Computed values

With r2SCAN-D4/SMD//B3LYP-D4, we obtain for the aqueous cleavage of the Ge-Ge bond of GeH3-GeH3 (a cluster model of germanium) by NH2O⁻ (3 further explicit waters, etchant at 1 mol/L, direct path with no adduct) (remark: this method missed its lab check; the vibrations don't confirm a saddle) a G(TS1) − G(separated reactants) for Ge-O formation and Ge-Ge cleavage at 25 °C of 92.5 kJ/mol.
Calculations on hydrolytic Ge–O scission in aqueous acid (H<sub>3</sub>O⁺) of the GeF<sub>3</sub>-OSiH<sub>3</sub> cluster representing the oxide of SiGe (3 further explicit waters, etchant at 1 mol/L, associative path) with LC-ωPBE-D3(BJ)/SMD//B3LYP-D4 (remark: this method missed its lab check; no saddle was found, so a constrained structure stands in for it) yield a Gibbs free energy of the first transition state (Ge-O bond formation and H transfer) relative to the separated reactants at 25 °C of 39.0 kJ/mol.